DFT results

We ran r2SCAN on HSE06 geometries on Rh on Ga's site in wurtzite GaN (P63mc) (charge +1, spin 1/2, about C1 symmetry, nucleus: Ga with 4 N at 1.93 to 1.98 Å, 3.25 Å from the atom with the most spin) and found that its ⁶⁹Ga nuclear quadrupole coupling eQV_zz/h is 12.2 MHz and its site spin magnetisation (Voronoi-cell integration) is 0.008 electrons.